Sc on Ga's site next to a vacancy of Ga in wurtzite GaN (P63mc) (charge -2, spin 1/2, about C1 symmetry, nucleus: Sc with 4 N at 1.94 to 2.17 Å, part of the defect, 4.59 Å from the atom with the most spin) was studied in PBEsol on HSE06 geometries (remark: not checked against measurements; the sign means little, as η is near 1), where its quadrupole coupling eQVzz/h of ⁴⁵Sc equals 25.6 MHz. Within PBEsol on HSE06 geometries, the (C_{O} + Sc_{Hf}) complex in monoclinic HfO2 (charge +2, spin 1/2, on the O site with 3 Hf at a mean 2.08 Å, about C1 symmetry, nucleus: Sc with 6 O at 2.04 to 2.24 Å and 1 C at 2.65 Å, part of the defect, 2.65 Å from the atom with the most spin) (remark: not checked against measurements; the sign means little, as η is near 1) is found to have a quadrupole coupling eQVzz/h of ⁴⁵Sc of -19.6 MHz.